DFT results

formula & symmetry & case & method & theoretical bandgap [eV] & experiment \\
\hline
ZnTa2O6 & P42/mnm, no. 136 & (100) surface plane, t_film = 4.7 Å & hybrid DFT (HSE06) & 5.1 & bulk ZnTa2O6 (Pbcn): band gap = 4.36 eV \\
HfZrS2Te2 & C2/m, no. 12 & - & HSE06+D3(BJ) & 0.0 & - \\